First-principles data

monoclinic CaTiTeO6 (space group P21/c), (113) slab by r²SCAN -> surface formation energy 1.1 J m-2